First-principles data

Calculations on Sc-site Si at the commensurate Al3Sc(111)/TiN(111) heterointerface, N-terminated on the TiN side (areal solute density 1/0.87 nm⁻², commensurate 1:4 surface cells, θ = 0°, ε(TiN) = -3.4%, -3.4%) with DFT (PBEsol) (remark: the same calculation in r2SCAN missed its lab check; an idealized interface, with no sites tried inside the TiN; the conductor would break within itself first) yield a Rice-Wang change in the work of separation per solute atom (negative if embrittling) (solute on the Al3Sc fracture surface) of -0.14 eV.
Calculations on O vacancy close to the Al0.25Ga0.75N(0001)/Al2O3 interface (0.8 Å into the amorphous Al2O3 from interface 1, the Ga face, (0001), of Al0.25Ga0.75N against Al2O3, total charge 0, reaction: the O vacancy + H2 → 2 H on its cations) with r2SCAN meta-GGA (remark: one path at one site in one model; an end point may not be fully relaxed; more than one step, with one saddle converged; the path dips below its end; the products have a lower arrangement; only H's modes are counted; not checked against measurements) yield a zero-point correction to the forward barrier (with hydrogen) of -0.133 eV, a zero-point correction to the forward barrier (with deuterium) of -0.094 eV, a zero-point correction to the reverse barrier (with hydrogen) of -0.135 eV, a zero-point correction to the reverse barrier (with deuterium) of -0.095 eV, a zero-point correction to the reaction energy (with hydrogen) of 0.002 eV and a zero-point correction to the reaction energy (with deuterium) of 0.002 eV.
Calculations on Ba substituting for Mo (Ba_Mo) in 2H-MoS2 with DD-RSH-CAM (remark: this charge state isn't settled) yield a distance from the Ba atom to its nearest neighbour, S (charge 0) of 2.66 Å, a displacement of the Ba atom from the lattice site (charge 0) of 0.87 Å, a distance from the Ba atom to its nearest neighbour, S (charge -1) of 2.68 Å, a displacement of the Ba atom from the lattice site (charge -1) of 0.68 Å, a distance from the Ba atom to its nearest neighbour, S (charge -4) of 2.74 Å and a displacement of the Ba atom from the lattice site (charge -4) of 0.13 Å.
With rev-vdW-DF2, we obtain for the reaction CH2CHCHCO* + O* → CHCHCHCO* + OH* on Rh(111) (remark: this method missed its lab check) an activation barrier from the separately adsorbed reactants of 1.58 eV.
With transition-state theory on r²SCAN+rVV10, we obtain for the reaction C2H3O2* + H2 → AcOH + H* at a full inhibitor layer of acetic acid (bound by AcOH + NH2* → C2H3O2* + NH3; 4.3 per nm²) on amorphous Si3N4 with 4.3×10¹⁴ cm⁻² NH2 and 4.3×10¹⁴ cm⁻² NH (surface cell area 1.16 nm², p = 10 Pa) (remark: this method missed its lab check on layers' densities and losses; its edge-sharing tetrahedra may be unusually reactive; one patch of a glass that a learned potential made; the loss may only thin the layer; the slab has a lower form) a log10 of the net rate per site in s⁻¹, ignoring competing reactions (150 °C) of -21.7, a log10 of the net rate per site in s⁻¹, ignoring competing reactions (250 °C) of -17.2, a log10 of the net rate per site in s⁻¹, ignoring competing reactions (350 °C) of -14.2 and a log10 of the net rate per site in s⁻¹, ignoring competing reactions (450 °C) of -12.0.
Calculations on an O atom (bonded to 1 Ga and 2 Zn at 1.86 to 1.95 Å) in amorphous InGaZnO4 of low density (5.53 g/cm³) (defect-free, quenched sample 5) with LAK on r²SCAN geometries (remark: such values missed their lab check; a learned potential made the glass) yield a quadrupole coupling C_Q of ¹⁷O of 3.26 MHz.
With BEEF-vdW on rescaled rev-vdW-DF2 geometries, we obtain for a single Ru-for-Ti substitution 2.8 Å deep in the Si/Ti-terminated C54-TiSi2(131) slab (axis convention a < b < c) (remark: the same calculation in rev-vdW-DF2 missed its lab check on pure metals) a substitution energy (Ru taken from solid Ru, Ti returned to solid Ti) of 0.43 eV and a segregation energy (from the like site 4.6 Å deep, negative if this site is favored) of 0.20 eV.
With r²SCAN+rVV10, we obtain for one H2O molecule in amorphous SiBCN containing 8 atomic percent hydrogen (modeled as Si28B24N54C8H10) (lowest-energy interstitial site of one cell, centre 1.9 Å from the nearest pristine host atom, shortest contact with the host O···B 1.61 Å, static configuration) (remark: the glass is a bond-switching model; for the intact gas, which may also react with the glass) a harmonic wavenumber of the guest with the glass held still (7th highest mode) of 450 cm-1, a harmonic wavenumber of the guest with the glass held still (8th highest mode) of 330 cm-1 and a harmonic wavenumber of the guest with the glass held still (9th highest mode) of 300 cm-1.
With transition-state theory on HSE06-D3(BJ)//r²SCAN+rVV10, we obtain for the reaction [C2F3O2]* + Ru(EtCp)2 → EtCp* + [C2F3O2]Ru(EtCp) (Ru(EtCp)2 = bis(ethylcyclopentadienyl)ruthenium) at a full inhibitor layer of CF3COOH (bound by CF3COOH + OH* → C2O2F3* + H2O; 3.4 per nm²), less one molecule per cell, on a-SiO2 slab with 4.1 surface OH per nm² (surface cell area 1.45 nm², p = 10 Pa) (remark: not checked against measurements; a higher saddle may lie on the way; from a constrained structure, not a true saddle; one patch of a glass that a learned potential made; the slab has a lower form; with estimated vibrations) a log10 of the rate constant of the reaction from the adsorbed state in s⁻¹ (250 °C) of -15.6.
Calculations on Co on In's site in bixbyite In2O3 [Ia-3] (charge +1, spin 1/2, on the In site with 6 O at a mean 2.18 Å, about S6 symmetry, nucleus: Co with 6 O at 1.94 Å, part of the defect and with the most spin) with r²SCAN on HSE06 geometries (remark: transition-metal guests' couplings missed their lab check; the orbital term is left out, and may be large; in a test radical the isotropic part was over 25% off the all-electron value) yield an isotropic ⁵⁹Co hyperfine coupling a of -85.6 MHz and an axial ⁵⁹Co hyperfine coupling b (A∥ = a + 2b) of 91.9 MHz.
Calculations on tricarbonyl(trimethylenemethane)ruthenium adsorbed on a full inhibitor layer of bis(dimethylamino)dimethylsilane (bound by SiMe2(NMe2)2 + H* → SiC4H12N* + C2H7N; 2.3 per nm²) on hydroxylated monoclinic ZrO2 (-111) surface with a bridging OH density of 4.5 nm⁻² (in-plane cell area 1.33 nm²) with ωB97M-V//r²SCAN+rVV10 (remark: not checked against measurements; the reference layer relaxed to a lower form) yield a molecular adsorption energy (negative if bound) of -0.43 eV.
Calculations on hydrogen transfer from adsorbed CH3C to the Si-terminated (10-11) surface of hexagonal MoSi2 to form adsorbed CH2C with harmonic transition-state theory on RPBE//rev-vdW-DF2 yield a log10 of the forward rate constant in s⁻¹ (200 °C) of 8.1, a log10 of the forward rate constant in s⁻¹ (300 °C) of 8.8, a log10 of the forward rate constant in s⁻¹ (400 °C) of 9.4 and a log10 of the backward rate constant in s⁻¹ (300 °C, per site at unit coverages) of 8.2.
Calculations on the transition state of the gas-phase reaction Hf(CH3O)(MeCp)2(CH3) + HOSiH2OSiH2OH → Hf(OSiH2OSiH2OH)(CH3O)(MeCp)(CH3) + MeCpH (singlet path; second reactant: a molecular model of a pair of neighbouring silanols; surface modeled: silica; MeCpH: 1-methylcyclopentadiene) with ωB97X-D3(BJ) yield a magnitude of the imaginary frequency of 1216 cm-1 and a total Hirshfeld charge on the first reactant's atoms of 0.17 e.
Calculations on the reaction Si-O + NH3 → Si-NH2 + H-O of one molecule with one Si-O bond in OSG (SiCOH) with two methyl groups per three Si atoms (modeled as Si27C18O45H54) (one scissile bond of 1.63 Å selected for a low-lying transition state, with 4 O around the target Si and 2 Si around the leaving O, whose other bond is at 126° to it) with transition-state theory on r²SCAN+rVV10 (remark: not checked against measurements; the glass is a bond-switching model; no tunnelling or back reaction) yield a log10 of the prefactor in s⁻¹ (including the zero-point term, 900 °C) of 10.5.
Calculations on an O atom (bonded to 1 In, 1 Ga and 2 Zn at 1.95 to 2.48 Å) in amorphous In-Ga-Zn oxide (In:Ga:Zn = 1:1:2) (defect-free, quenched sample 6) with LAK on r²SCAN geometries (remark: such values missed their lab check; a learned potential made the glass) yield a quadrupole coupling C_Q of ¹⁷O of -3.87 MHz.
With r²SCAN+rVV10//rev-vdW-DF2, we obtain for the elementary step CH3CHCHC* + * → CH2CHCHC* + H* on Ir(111) (remark: not checked against measurements) a reaction energy (each species adsorbed separately) of -0.30 eV.